Si dangling bond (backed by three C) with added H near the interface of nitrided SiO2 on the polar faces of 4H-SiC, 0.7 Å into the 4H-SiC from interface 1, the Si face, (0001), of 4H-SiC against nitrided SiO2; HSE (remark: one site in one model); net spin moment, q = 0: 0.00 μB
one H atom on free-standing graphene with a six-atom hole (one ring) whose 6 rim atoms are replaced by N, where it lands; rev-vdW-DF2 on r2SCAN+rVV10 geometries (remark: the spin state depends on the k-mesh); total magnetic moment μ_tot (spin contribution): 0.00 μB